ZnZrTe2 in Amm2, #38
functional: r2SCAN
computed band gap with SOC: 0.00 eV

Sc2SI2 in R-3m, #166
functional: HSE06
computed band gap with SOC: 0.00 eV

Zr6CuAu in Pm-3, #200
functional: r2SCAN
computed band gap with SOC: 0.00 eV

YAu6Sn in C2/m, #12
functional: r2SCAN
computed band gap with SOC: 0.00 eV

AmZr7O16 in P1
functional: r2SCAN
computed band gap with SOC: 0.85 eV

Fe2Ru3Ir7 in Fmmm, #69
functional: r2SCAN
computed band gap with SOC: 0.00 eV

Sc2Cu2Sn in P4/mbm, #127
functional: r2SCAN
computed band gap with SOC: 0.00 eV

CaScSb2 in R-3m, #166
functional: r²SCAN+rVV10
computed band gap with SOC: 0.00 eV

SrMg2Au4 in I4/mmm, #139
functional: r2SCAN
computed band gap with SOC: 0.00 eV

Ba2Pd4GaSn in P-3m1
functional: r2SCAN
computed band gap with SOC: 0.00 eV

BiSbPo3 in R3m
functional: r²SCAN+rVV10
computed band gap with SOC: 0.00 eV

Au8GaSi2 in C2/m, #12
functional: r2SCAN
computed band gap with SOC: 0.00 eV

Ba3ZnTe2O9 in P-3m1, #164
functional: HSE06
computed band gap with SOC: 0.00 eV

NbVRhPt in Pmmm, #47
functional: r2SCAN
computed band gap with SOC: 0.00 eV

La3InSn2 in Pnma, #62
functional: r2SCAN
computed band gap with SOC: 0.00 eV

FrCuCrTe3 in P21/m, #11
functional: r²SCAN+rVV10
computed band gap with SOC: 0.00 eV

TiNiIrPt in Pmmm
functional: r2SCAN
computed band gap with SOC: 0.00 eV

YbCN3H3 in P63/m
functional: r2SCAN
computed band gap with SOC: 0.00 eV

SrRhIr in Imma, #74
functional: r2SCAN
computed band gap with SOC: 0.00 eV

B2 CaHg
functional: r2SCAN
computed band gap with SOC: 0.00 eV
expt.: band gap = 0 eV (B2 (CsCl type), a metal, no gap)

CaBeOsO5 in C2/c, #15
functional: r2SCAN
computed band gap with SOC: 0.00 eV

Sc6Bi3As2Te in C2/m, #12
functional: r2SCAN
computed band gap with SOC: 0.00 eV

Pr7C3I10 in P-1, #2
functional: r²SCAN+rVV10
remark: 4f levels left out
computed band gap with SOC: 0.00 eV

Y2IrGa in P21/m
functional: r2SCAN
computed band gap with SOC: 0.00 eV

double perovskite Cs2TlAgBr6
functional: HSE06
computed band gap with SOC: 0.00 eV
expt.: band gap = 0.95 eV (double perovskite, direct, parity-forbidden transition)

Sc2Pt9Zn in P4/mmm, #123
functional: r2SCAN
computed band gap with SOC: 0.00 eV

Lu5Pt3 in P63/mcm, #193
functional: r2SCAN
computed band gap with SOC: 0.00 eV

Nd3Ni2Sn7 in Cmmm, #65
functional: r2SCAN
remark: 4f levels left out
computed band gap with SOC: 0.00 eV

TaPd6Cu5 in Cmmm
functional: r2SCAN
computed band gap with SOC: 0.00 eV

BiRhTe in Pmn21
functional: HSE06
computed band gap with SOC: 0.00 eV

Ag2InS3 in Fdd2, #43
functional: HSE06
computed band gap with SOC: 0.00 eV

K3HgO in P21/m, #11
functional: r²SCAN+rVV10
computed band gap with SOC: 0.00 eV